DFT results

LiInF4 in Pbcn by DFT (r2SCAN) -> crystal density 4.75 g/cc, energy above the lowest-energy combination of other phases -23 meV per atom, E_coh 4.20 eV atom⁻¹
Ac3GeS2 in C2/c, (131) surface by DFT (r2SCAN) -> work function Φ 2.44 eV
Ag3ZnIn in P-1 by DFT (r2SCAN) -> bulk modulus B 85 GPa
Ni2In3 in P-3m1, (10-10)-oriented surface, non-spin-polarized by DFT (r2SCAN) -> work function Φ 4.35 eV
Hf6N2Po in C2221 by DFT (r2SCAN) -> rigidity modulus 64 GPa, Young's modulus E 167 GPa
LaPaO4 in I41/amd by DFT (PBEsol) -> crystal density 8.76 g/cc, energy above the lowest-energy combination of other phases 30 meV per atom
Co3Ir8Ge4 in P4/mmm by DFT (r2SCAN) -> theoretical band-gap energy 0.00 eV
FeNiP6 in Pn-3 by DFT (r2SCAN) -> V/N 14.4 A^3/atom
Sc2B3C in P6/mmm, species: O2 by DFT (r2SCAN) -> energy release (−ΔE) on reactive uptake of O2 10.49 eV per molecule, first-step gravimetric O2 capacity 8.9 %
Te in Pnnm by r2SCAN+rVV10 -> magnetization M 0.00 μB per atom
Mg2Be4GaAl3N8 in P-3m1 by derived from a search for surface states (r2SCAN) -> fraction of the bulk semilocal band gap retained at the surface 94 %
Ge3Te2O12 in R-3, (01-15)-oriented surface by DFT (r2SCAN) -> surface energy γ 1.05 J/m^2